DFT results

Task: estimate the DFT-PBEsol result for the (11-20) surface of CuInO2 in P3m1 (3.4 Å film).
Answer: surface energy γ 0.6 J/m^2

Task: estimate the DFT-PBEsol result for the trigonal GaAl2As2P(11-20) surface in P3m1, No. 156 (7.9 Å thick film).
Answer: surface energy γ 0.8 J/m^2